Computed values

Compound; Symmetry; System; Theory; Remark; Result; expt.
GaAl; Cm, #8; +4.5% shear, axes [001] and [010]; WC; -; "density of states within about 0.2 eV of the Fermi energy 0.389 states/eV per atom; strain energy Es 2.671 meV/atom; τ_shear 0.909 GPa"; -
RuPd2NiSi2; P3m1, #156; -; PET-OMat-S (machine-learned potential); -; volume per atom 13.5 A^3/atom; -
HfSi2N4; Cc, #9; -3.6% axial strain along [100] at fixed cross-section; PET-OMAD-S (machine-learned potential); -; "strain energy Es 14.49 meV/atom; uniaxial tensile stress (negative in compression) -12.34 GPa"; -
PbHg4S5; Imm2, #44; -; DFT (PBE); -; electron effective mass m* 0.54 m_0; -
Rb2MnFeF8; P21/c; -; r2SCAN meta-GGA; -; maximum spin magnetic moment on a single atom 4.260 Bohr magnetons; -
marcasite-type FeP2; Pnnm, #58; -; DFT (PBEsol); doubtful; hole effective mass mh* harmonically averaged over directions 3.225 m_0; -
3R-InSe; -; -3% axial strain along [0001] at fixed cross-section; HSE06@PBE; doubtful: a single step from semilocal orbitals may not be sound here; calculated lowest direct band-gap energy E_dir 0.655 eV; unstrained InSe (rhombohedral, R3m): smallest direct gap = 1.35 eV
SnSiTe; P4/nmm, #129; biaxial ε∥ = +2.4%, (001) plane; r2SCAN+rVV10; -; volume per atom 25.7 A^3/atom; -